With rev-vdW-DF2, we obtain for KNaCd2P2 [Pmma] a density of 3.81 g/cm³ and an energy relative to the most stable decomposition products of 49 meV atom⁻¹.
Calculations on SrGa2Cl8 [I-4] with r²SCAN+rVV10 yield a density of 2.91 g/cm³, an energy relative to the most stable decomposition products of 17 meV atom⁻¹ and a cohesive energy (E_coh) of 3.50 eV per atom.
With r²SCAN+rVV10, we obtain for sodium trifluoroberyllate [P212121] a density of 2.61 g/cm³, an energy relative to the most stable decomposition products of 24 meV atom⁻¹ and a cohesive energy (E_coh) of 4.87 eV per atom.
With r²SCAN+rVV10, we obtain for Y2Ga3Ge3 [Amm2] a density of 6.06 g/cm³, a cohesive energy (E_coh) of 4.21 eV per atom and a DOS at EF of 0.433 per eV per atom.